orthorhombic CdCaF4 (Pmmn, no. 59), 2 + 2 superlattice / r2SCAN / mean bond length at the Cd site for 8-fold coordination: 2.340 Å